Simulation summary

We ran DFT-LDA on BaNiAs2 (Cmcm) and found that its electronic DOS in a window of about ±0.2 eV centered on the Fermi energy is 0.397 states/eV per atom.

We ran r2SCAN+rVV10 on tetragonal Cu3Sb (No. 139) and found that its electronic DOS in a window of about ±0.2 eV centered on the Fermi energy is 0.349 states/eV per atom and its ⟨v_F⟩ is 8.930 10⁵ m/s.

When orthorhombic MgRhZn (No. 38) is calculated with DFT-LDA, the electronic DOS in a window of about ±0.2 eV centered on the Fermi energy is 0.259 states/eV per atom.

We ran SG4 on NaAuZn2Sn (I4mm) and found that its electronic DOS in a window of about ±0.2 eV centered on the Fermi energy is 0.407 states/eV per atom.

We ran mTASK on Ru2AlSi (Fm-3m) (+0.5% uniaxial strain along [110]) and found that its electronic DOS in a window of about ±0.2 eV centered on the Fermi energy is 0.360 states/eV per atom and its ⟨v_F⟩ is 7.250 10⁵ m/s.

When hexagonal Ti6NiAs2 (No. 189) is calculated with DFT-LDA, the electronic DOS in a window of about ±0.2 eV centered on the Fermi energy is 0.804 states/eV per atom.

We ran HSE on tetragonal Y4Au3Li (No. 123) ((001) in-plane biaxial strain of -2.4%) and found that its electronic DOS in a window of about ±0.2 eV centered on the Fermi energy is 0.464 states/eV per atom, its energy difference ΔE with respect to the unstrained lattice is 12.65 meV/atom and its average in-plane normal stress (+ tensile, − compressive) is -3.478 GPa.

We ran r2SCAN+SOC on Mg4Pt3AuGa2 (C2) (+3% biaxial strain in the (001) plane, other dimensions held) and found that its electronic DOS in a window of about ±0.2 eV centered on the Fermi energy is 0.297 states/eV per atom, its energy difference ΔE with respect to the unstrained lattice is 23.88 meV/atom and its average in-plane normal stress (+ tensile, − compressive) is 6.618 GPa.

When tetragonal Y4P3Se (No. 139) is calculated with WC, the electronic DOS in a window of about ±0.2 eV centered on the Fermi energy is 0.215 states/eV per atom.

We ran GGA-PBEsol on La2Cu2GeGa (P-6m2) and found that its electronic DOS in a window of about ±0.2 eV centered on the Fermi energy is 0.838 states/eV per atom, its G_VRH is 29.65 GPa, its Young's modulus E in the Hill approximation is 78.93 GPa, its single-crystal elastic constant C11 is 136.2 GPa, its single-crystal elastic constant C12 is 58.59 GPa and its single-crystal elastic constant C13 is 64.05 GPa.

When trigonal CoPdNi2In (No. 156) is calculated with mBEEF, the electronic DOS in a window of about ±0.2 eV centered on the Fermi energy is 0.738 states/eV per atom, the spin polarization near the Fermi level is -53.49 % and the highest spin magnetic moment among all atomic sites is 2.038 μB.

We ran HISS on trigonal Zr3NbGa2N2 (No. 156) and found that its electronic DOS in a window of about ±0.2 eV centered on the Fermi energy is 0.367 states/eV per atom.

When tetragonal NbRuNiAl (No. 119) (at p = 2 GPa) is calculated with r²SCAN, the electronic DOS in a window of about ±0.2 eV centered on the Fermi energy is 0.594 states/eV per atom and the ⟨v_F⟩ is 2.462 10⁵ m/s.

When monoclinic Ti3Ge5As (No. 5) is calculated with HISS, the electronic DOS in a window of about ±0.2 eV centered on the Fermi energy is 0.258 states/eV per atom.

When tetragonal InBSb2 (No. 115) (uniaxially strained by +1% along [100]) is calculated with TM, the electronic DOS in a window of about ±0.2 eV centered on the Fermi energy is 0.138 states/eV per atom, the energy difference ΔE with respect to the unstrained lattice is 0.284 meV/atom and the applied uniaxial stress (σ > 0 for tension) is 0.411 GPa.

We ran DFT-LDA on Rh3Cd (P63/mmc) (remark: doubtful) and found that its electronic DOS in a window of about ±0.2 eV centered on the Fermi energy is 1.412 states/eV per atom.